Simulation summary

C2 Cu1 F12 Fe2 Ge1 O4 [P-1, No. 2] by r2SCAN+rVV10 -> incompressibility 21 GPa
Co1 S4 Sc1 V1 [C2/m, No. 12] by r2SCAN+rVV10 -> cell volume per atom 18.8 Å³ per atom